According to r2SCAN, monoclinic ZnCaP (C2/m, no. 12) (remark: without LO-TO splitting) has an ω_max(Γ) of 288 cm^-1.

At the r2SCAN level, tetragonal Ta₂Ba₃O₇ (I4/mmm, no. 139) (remark: without LO-TO splitting) shows an ω_max(Γ) of 555 cm^-1.